Calculated properties

MS2 gives rock-salt CdS in Fm-3m a formation enthalpy of -0.5 eV per atom. As measured, CdS (P63mc) has a formation enthalpy of -35.7 kcal/mol.
AM05 gives Zr2RuC in P63/mmc (remark: doubtful: it includes the strain energy of another functional's geometry) a formation enthalpy of -0.5 eV per atom.
GGA-PBEsol predicts that ZnO has a formation enthalpy of -1.5 eV per atom. Measurements on it find a formation enthalpy of -348.28 kJ/mol (298.15 K).
GGA-PBEsol predicts that GaB2P3 in P3m1 has a formation enthalpy of -0.2 eV per atom.
r2SCAN meta-GGA gives hexagonal Ti₂InC in No. 194 a formation enthalpy of -0.8 eV per atom.
GGA-PBEsol predicts that Mg3PbSe4 in Pm-3m has a formation enthalpy of -1.0 eV per atom.
PET-MAD-S 1.6 (machine-learned potential) gives trigonal HfZr₂CN₂ in No. 156 a formation enthalpy of -1.7 eV per atom.
PET-OMAD-S (machine-learned potential) gives trigonal MgHg₂Te₃ in No. 156 a formation enthalpy of -0.4 eV per atom.
GGA-PBE gives Na3LiCl4 in Pm-3m a formation enthalpy of -1.8 eV per atom.
BLYP predicts that cubic Li₂ZnGe in No. 216 has a formation enthalpy of -0.3 eV per atom.
GGA-PBEsol gives trigonal Ti₂HfCN₂ in No. 156 a formation enthalpy of -1.6 eV per atom.
GGA-PBEsol gives tetragonal Sb₂GaP₂As in No. 119 a formation enthalpy of 0.1 eV per atom.
GGA-PBEsol predicts that orthorhombic HfTiSi₄ in No. 22 has a formation enthalpy of -0.6 eV per atom.
GGA-PBE predicts that hexagonal ZrIr₃ in No. 194 (remark: doubtful: it includes the strain energy of another functional's geometry) has a formation enthalpy of -0.7 eV per atom.
GGA-PBE gives trigonal AgCuIn₂ in No. 164 a formation enthalpy of 0.0 eV per atom.
PET-OMAD-S (machine-learned potential) gives tetragonal Ba₃Sr₅ in No. 139 a formation enthalpy of 0.0 eV per atom.